Crystal & Symmetry & System & Method & Formation energy [eV per atom] \\
\hline
TaBaSe$_{3}$ & P6$_{3}$/mmc & - & r2SCAN+rVV10 & -1.5 \\
Mg0.25Zn0.75SiN2 & Pna21 & random alloy & DFT-r2SCAN & -1.1 \\
(Y$_{x}$In$_{1-x}$)$_{2}$O$_{3}$ (x = 0.896) & Ia$\bar{3}$ & statistically disordered mixed crystal & DFT-r2SCAN & -3.6 \\
AlInCu$_{2}$Te$_{4}$ & I$\bar{4}$ & - & r2SCAN+rVV10 & -0.4 \\